Computed values

Within RPBE ΔSCF on r2SCAN+rVV10 geometries, an S atom (bonded to 4 F, and to 2 Si of the surface) of intact adsorbed SF4 on clean (010)-oriented NiSi surface (Pnma convention, b shorter than a and c) (θ = 0.89 nm⁻²) (remark: not checked against measurements; the thin slab distorts; the surface is metastable, as it has a lower form; at best metastable, as a reacted form is lower) is found to have a XPS chemical shift of S 2p3/2 vs. S bonded to 4 F in SF4(g) (adsorbate-free surface work function added) of -5.69 eV.